First-principles data

* gas-phase reaction ZrCl3(OPh) → ZrCl3 + OPh: a collision-limit estimate on ωB97M-V//PBE0-D3(BJ) (remark: not checked against measurements) upper-limit estimate of log10(k∞ / s⁻¹) at T = 200 °C -26.7, upper-limit estimate of log10(k∞ / s⁻¹) at T = 300 °C -18.8, upper-limit estimate of log10(k∞ / s⁻¹) at T = 400 °C -13.3